First-principles data

| formula | symmetry | case | method | remark | result |
|---|---|---|---|---|---|
| beta-trisilicon tetranitride | - | O(i)-O(i), charge -1, C1 symmetry, atom: the defect's N, with 1 N and 2 Si as neighbours | r2SCAN | - | Einstein wavenumber ν̃_E in the stiffest direction with the remaining atoms held fixed 1018 cm^-1; ν̃_E (intermediate-stiffness axis, all other atoms fixed) 639 cm^-1; lowest vibrational wavenumber from the single-atom partial Hessian (all other atoms frozen) 442 cm^-1 |
| C on N's site in a stack of monoclinic HfO2(010) between TiN(001) electrodes with 3.7 more O per nm² | - | in the electrode's outer plane at interface 1, at a site bonded to 5 Ti, 9.4×10¹³ per cm² | HSE06 | one site in one model | net atomic charge of C from Bader analysis -1.79 e |
| aqueous oxidation of the Si-Si bond of SiH(GeH3)2-SiH3 (a cluster model of SiGe) by peracetic acid | - | 3 further explicit waters, etchant at 1 mol/L, one-step oxidation | PBE0-D3(BJ)/SMD//B3LYP-D4 | this method missed its lab check | free energy of the pre-reaction complex with respect to the isolated reactants at 25 °C 21.8 kJ/mol; Gibbs energy of the transition state relative to the separated reactants (2 Si-O bonds form, Si-Si breaks, O-O breaks and 2 H transfers, 25 °C) 101.2 kJ/mol; Gibbs energy ΔG of the post-reactive complex relative to the reactants at infinite separation (25 °C) -435.2 kJ/mol |
| Tc + Rh system (two neutral atoms in free space) | - | lowest electronic state found, positive if the Rh end is positive | scalar-relativistic r²SCAN | - | dipole moment with the atoms 0.7 Å apart -1.68 D; dipole moment with the atoms 0.8 Å apart -1.91 D; dipole moment with the atoms 0.9 Å apart -2.01 D; dipole moment with the atoms 1 Å apart -2.03 D; dipole moment with the atoms 1.1 Å apart -0.55 D; dipole moment with the atoms 1.2 Å apart -0.62 D |
| Cu | Fm-3m | adsorbed atomic H on the (111) surface, unreconstructed, with the B step (close-packed, with a triangular microfacet), on the vicinal (332) surface with terraces 11.7 Å wide, one H per 7.6 Å of step | r²SCAN+rVV10 on rescaled PBEsol geometries | not checked against measurements; sensitive to the k-mesh | step binding energy (most stable step site vs. most stable terrace site, positive if the step is favored) 0.09 eV; change in step energy per unit length on moving H from the terrace to the step -12 meV/Å; dilute-limit Boltzmann estimate of log10(best step site occupancy/best terrace site occupancy) at 25 °C 1.5; dilute-limit Boltzmann estimate of log10(best step site occupancy/best terrace site occupancy) at 200 °C 1.0; dilute-limit Boltzmann estimate of log10(best step site occupancy/best terrace site occupancy) at 400 °C 0.7 |
| monoclinic hafnium(IV) oxide | - | La(Hf), charge +1, spin 1, about C1 symmetry, nucleus: Hf with 7 O at 2.04 to 2.18 Å, 2.04 Å from the atom with the most spin | HSE06 | a lower, rearranged state exists; the isotropic part lacks core polarization | ¹⁷⁷Hf principal hyperfine coupling constant (smallest in magnitude) -12.2 MHz; principal component of A(¹⁷⁷Hf) with the second-largest magnitude -13.2 MHz; largest-magnitude principal value of the ¹⁷⁷Hf hyperfine tensor -13.4 MHz |
| the aqueous cleavage of the Si-N bond of Si(OH)3-NH2 (a cluster model of silicon nitride) by NH2OH (by its O) | - | 3 further explicit waters, etchant at 1 mol/L, associative path | ωB97M-V/C-PCM//B3LYP-D4 | this method missed its lab check; ωB97M-V's Si-N barriers are far below those from measured etch rates | overall free-energy barrier ΔG‡ (25 °C, largest climb from the reactants or any earlier minimum) 60.4 kJ/mol; per-bond log10 TST rate (rate in s⁻¹) for 1 M etchant at T = 25 °C 2.2 |
| gallium zinc oxide (amorphous, 1 Ga per 2 Zn) | - | Zn atom (bonded to 4 O; 3.91 Å from the defect) at an O vacancy (charge +2; the missing O was bonded to 1 Ga and 2 Zn; nearest metals Zn at 2.5 Å, Zn at 2.5 Å, Ga at 2.9 Å, Ga at 3.1 Å and Ga at 3.4 Å) | r2SCAN | not checked against measurements; a learned potential made the glass; includes a lasting rearrangement of the glass; without the cell's charged background, about 0.2 eV higher per unit of positive charge; with the core hole its sign may differ | Zn 1s binding energy shift without final-state effects, relative to the Zn average in the defect-free film 0.07 eV; Zn 1s binding energy shift in the initial-state approximation, relative to the same atom without the defect 0.24 eV |
| In_Sn defect in a free-standing 1T-SnS2 monolayer | - | - | HSE06 | such values missed their lab check | (+/-) thermodynamic transition level above the valence band edge 0.94 eV; (+/-) thermodynamic transition level below the conduction band edge 1.58 eV; (+1/-1) charge transition level relative to the vacuum level -6.50 eV |
| a single Ru adatom on Ru(0001) under 3% of biaxial tension | - | - | RPBE | not checked against measurements | surface migration energy by the hopping mechanism, easiest direction 0.598 eV |
| clean rutile TiO2(110) surface | - | reaction Ti* + SiF4(g) → [1 Si in Ti's place]* + TiF4(g) at a top Ti atom (originally bonded to 5 O), 1.15 nm² cell | rev-vdW-DF2//r²SCAN+rVV10 | not checked against measurements; sensitive to the slab's thickness | calculated reaction energy of the conversion reaction 0.79 eV |
| the reaction SiOCH(CH2N(CH3)2)(CH3)* → dmap* + Si* on Ni/Si-terminated NiSi(010) (axes b < a < c) | - | dmap: 1-dimethylamino-2-propoxide | harmonic transition-state theory on RPBE//rev-vdW-DF2 | - | lg(k_fwd/s⁻¹) at 200 °C 3.3; lg(k_fwd/s⁻¹) at 300 °C 4.9; lg(k_fwd/s⁻¹) at 400 °C 6.0; log10 of the reverse rate coefficient in s⁻¹ per surface site at 300 °C, for unit coverages of the reacting species 4.3 |